Computed values

| Crystal | System | Functional | Remark | Result |
|---|---|---|---|---|
| amorphous InGaZnO4 | O atom (bonded to 1 Ga and 2 Zn; 3.00 Å from the defect) at interstitial H (charge -1; as H on metal; nearest metals Ga at 1.6 Å, Zn at 2.0 Å, Ga at 2.8 Å, In at 3.0 Å and Ga at 3.3 Å) | LAK on r2SCAN geometries | such values missed their lab check; a learned potential made the glass; usually not the lowest form at this charge; includes a lasting rearrangement of the glass | quadrupole coupling C_Q of ¹⁷O 4.07 MHz |
| non-crystalline In-Ga oxide of metal composition In:Ga = 1:1 | O atom (bonded to 1 In and 2 Ga; 3.64 Å from the defect) at an O vacancy holding one H (charge +1; as H on metal; the missing O was bonded to 4 In; nearest metals In at 2.2 Å, In at 2.3 Å, In at 2.4 Å, In at 2.5 Å and In at 3.7 Å) | r2SCAN | such values missed their lab check; a learned potential made the glass | quadrupole coupling C_Q of ¹⁷O 4.52 MHz; field-gradient asymmetry η 0.06 |
| amorphous In-Zn oxide (In:Zn = 1:3) | O atom (bonded to 1 In and 3 Zn; to 1 In and 4 Zn without the defect; 2.43 Å from the defect) at an O vacancy (charge 0; the missing O was bonded to 2 In and 2 Zn; nearest metals Zn at 1.5 Å, In at 1.9 Å, In at 2.4 Å, Zn at 2.6 Å and Zn at 3.0 Å) | LAK on r2SCAN geometries | such values missed their lab check; a learned potential made the glass; it may ionize in a larger cell; includes a lasting rearrangement of the glass | quadrupole coupling C_Q of ¹⁷O 1.82 MHz |
| amorphous In-Ga-Zn-O (In:Ga:Zn = 3:1:1) | O atom (bonded to 3 In and 1 Zn at 2.03 to 2.27 Å), defect-free, quenched sample 3 | r2SCAN with semicore states | such values missed their lab check; a learned potential made the glass | quadrupole coupling C_Q of ¹⁷O 3.26 MHz |
| amorphous In-Ga-Zn-O (In:Ga:Zn = 3:1:2) | O atom (bonded to 2 In, 1 Ga and 1 Zn; to 1 In, 1 Ga and 1 Zn without the defect; 2.36 Å from the defect) at interstitial H (charge +1; as a hydroxyl; nearest metals Zn at 2.5 Å, Ga at 2.5 Å, In at 2.6 Å, In at 2.8 Å and In at 2.9 Å) | LAK on r2SCAN geometries | such values missed their lab check; a learned potential made the glass | quadrupole coupling C_Q of ¹⁷O 2.46 MHz |
| amorphous In-Ga-Zn-O (In:Ga:Zn = 1:3:2) | O atom (bonded to 2 Ga and 1 Zn; 3.44 Å from the defect) at interstitial H (charge -1; as a hydroxyl; nearest metals Zn at 2.4 Å, Zn at 2.5 Å, Zn at 2.8 Å, In at 2.9 Å and Ga at 2.9 Å) | HSE06 on r2SCAN geometries | such values missed their lab check; a learned potential made the glass; metals trap two of the electrons, and in HSE06 such forms are almost never as stable as charge +1 | quadrupole coupling C_Q of ¹⁷O 5.33 MHz |